According to r²SCAN+rVV10, the reaction P-O + H2O → P-OH + H-O of one molecule with one P-O bond in P-doped silica glass (PSG, atomic P/Si = 1/8, Si32P4O74 supercell) (at one 1.58 Å bond picked for a low transition state and for a low product, with the attacked P bonded to 4 O, and the leaving O to 1 P and 1 Si at an angle of 147° to the bond) (remark: the glass is a bond-switching model; other bonds change too) has a ZPE correction to the reaction energy (from the gas-phase molecule and pristine glass) of 0.11 eV.
At the RPBE-D3//r²SCAN+rVV10 level, HfI4 at the OH-terminated 4H-SiC(0001) surface, one OH per topmost Si (1.02 intact molecules per nm²) (remark: not checked against measurements; an idealized termination) shows a binding energy to the surface (negative if bound) of -0.28 eV.
At the rev-vdW-DF2 level, F adsorbed on Ir(111) (3 F* per cell, areal density 5.2 nm⁻², weakest-binding F at its minimum-energy site, other F* staying adsorbed) (remark: metastable, as a structure with another adatom moved lies lower) shows a maximal host-lattice displacement u_max produced jointly by all F atoms in the cell of 0.06 Å and a lattice distortion energy of the host per cell, induced by all F atoms together of 0.13 eV.
At the transition-state theory on r²SCAN+rVV10 level, benzoic acid adsorbed on pristine Mo(110) (at a gas pressure of 10 Pa, in a 1.12 nm² simulation cell) shows a log10 θ_mol,eq (fractional, non-reactive) at 250 °C of 0.0.
According to DFT-r2SCAN, an O atom (bonded to 2 In and 2 Ga; 3.41 Å from the defect) at interstitial H (charge -1; as a hydroxyl; nearest metals Ga at 2.5 Å, In at 2.7 Å, Ga at 3.2 Å, In at 3.2 Å and Ga at 3.5 Å) in amorphous In-Ga-Zn-O (In:Ga:Zn = 2:2:1) (remark: not checked against measurements; a learned potential made the glass; it may ionize in a larger cell; metals trap two of the electrons, and in HSE06 such forms are almost never as stable as charge +1; includes a lasting rearrangement of the glass; without the cell's charged background, about 0.2 eV higher per unit of positive charge; with the core hole its sign may differ) has an initial-state O 1s binding energy relative to the average for oxygen in the defect-free film of 0.60 eV and an O 1s binding energy shift in the initial-state approximation, relative to the same atom without the defect of -0.10 eV.
According to ωB97M-V//ωB97X-D3(BJ), NH2⁻ formation from gaseous TaCl(NH2) by electron-induced ion-pair dissociation, leaving TaCl⁺ (remark: not checked against measurements; a ground state's spin is unsure; spin-contaminated) has a thermodynamic threshold (T = 0 K) of 11.53 eV.
At the r²SCAN+rVV10 level, a free-standing (001) slab of tetragonal (P42/nmc) HfO2 with 6 cation layers (Miller indices referred to a 3.6 × 3.6 × 5.2 Å cell, 2 HF adsorbed per 25 Å² surface cell on each side) (remark: not checked against measurements; it may have no barrier to the lower form; only metastable) shows a surface relaxation of the metal-layer spacing d_1,2 compared with the bulk crystal (first layer outermost, mean of both surfaces) of 7.1 %, a surface relaxation of the metal-layer spacing d_2,3 compared with the bulk crystal (first layer outermost, mean of both surfaces) of -1.6 % and a surface relaxation of the metal-layer spacing d_3,4 compared with the bulk crystal (first layer outermost, mean of both surfaces) of -1.5 %.
At the RPBE//rev-vdW-DF2 level, surface-bound SiH3 on the mixed Ru/Si-terminated (110) plane of RuSi with the CsCl crystal structure (0.97 nm² of surface per periodic cell) (remark: not checked against measurements; the surface itself rearranges) shows an average formation energy per adsorbate at a coverage of 7.2 nm⁻², relative to gas-phase SiH4 and H2 of -0.19 eV and an average formation energy per adsorbate at a coverage of 8.2 nm⁻², relative to gas-phase SiH4 and H2 of 0.14 eV.
According to DFT-HSE06, missing O atom near the interface of a SiO2 film on Si(110) (z = 4.7 Å into a-SiO2 (z = 0 at interface 2), bonding neighbors: 2 Si) (remark: one site in one model; one charge is only metastable; this method missed its lab check) has a +2/0 trap level above the silicon valence band edge of -0.95 eV, a trap depth below the Si conduction band, +2/0 transition of 2.08 eV, a +2/0 CTL referenced to the VBM of amorphous SiO2 of 2.64 eV, an E_C − E_t (+2/0, a-SiO2) of 4.83 eV, a +1/0 trap level above the silicon valence band edge of -2.49 eV and a trap depth below the Si conduction band, +1/0 transition of 3.62 eV.
At the DFT-HSE06 level, interstitial H near the interface of amorphous SiO2 on amorphous InGaZnO4 (4.1 Å into the amorphous SiO2 from interface 2, bonded to 1 O at charge +1, bonded to 1 Si at charge -1) (remark: one site in one model) shows a total spin magnetic moment (q = -1) of 0.00 μB, a nearest-neighbor distance of the H atom, to Si, charge state -1 of 1.464 Å and an IAO charge on the hydrogen atom (q = -1) of -0.19 e.
At the PBEsol on r²SCAN+rVV10 geometries level, a free-standing (101) slab of tetragonal (P42/nmc) HfO2 with 6 cation layers (indexed on a 3.6 × 3.6 × 5.2 Å cell, bare, doped with 1 Zr for Hf per 45 Å² cell, dopants in the outermost cation layer) (remark: not checked against measurements; the doped film is only metastable) shows a solution energy (taking up monoclinic ZrO2 and giving off monoclinic HfO2) of -0.145 eV per Zr and a dopant-induced shift in the vacuum-level step ΔE_vac (dopant side minus far side) of -0.03 eV.
At the r²SCAN+rVV10 on rev-vdW-DF2 geometries level, an ordered monolayer of the thiol C10H5F17S (R-SH → RS* + H*, R = 1H,1H,2H,2H-perfluorodecyl, H* on a surface anion) on unmodified Cu2O (111) surface (3.23 × 10¹⁴ molecules/cm², 1 per cell) (remark: not checked against measurements; a non-stoichiometric surface may be more stable; includes a rearrangement of the surface) shows a per-molecule reaction energy ΔE_r (from the uncoated surface and gaseous reactant, ΔE_r < 0 favorable) of -2.80 eV.
According to r²SCAN+rVV10, RuCpEt(CO)2 adsorbed on bare θ-TaN(0001), ending in Ta (coverage 1.12 per nm², intact) (remark: the surface is metastable, as it has a lower form; at best metastable, as a reacted form is lower in r2SCAN+rVV10) has an adsorbate charge state from Bader charge analysis (net charge, electron gain negative) of -3.10 e and a work function shift upon adsorption of -1.65 eV.
At the PBE0-D3(BJ)//ωB97X-D3(BJ) level, the gas-phase bond fission of XeF2 yielding XeF + F (remark: not checked against measurements) shows a bond dissociation energy at 0 K of 2.18 eV.
According to DLPNO-CCSD(T)/CBS//B3LYP-D4 plus ωB97M-V/SMD solvation, HF attack on Si(OH)3-CH2SiH3 (a cluster representing SiC or SiCO) in water leading to Si–C cleavage (with 3 extra water molecules treated explicitly, 1 mol L⁻¹ etchant, via a dissociative pathway) (remark: this method missed its lab check) has a Gibbs free energy barrier at 25 °C (largest rise from the reactants or any preceding minimum) of 166.7 kJ/mol and a log10 of the Eyring rate constant per bond (s⁻¹) at 25 °C and 1 M etchant of -16.4.
At the PBE0-D3(BJ)//ωB97X-D3(BJ) level, the vapor-phase conversion of Si(CH3)4 and OH into Si(CH2)(CH3)3 and H2O by an abstraction mechanism (remark: the same calculation in ωB97M-V missed its lab check on activation energies) shows an enthalpy barrier at 298 K with respect to the free reactants on the doublet potential energy surface of -14.2 kJ/mol.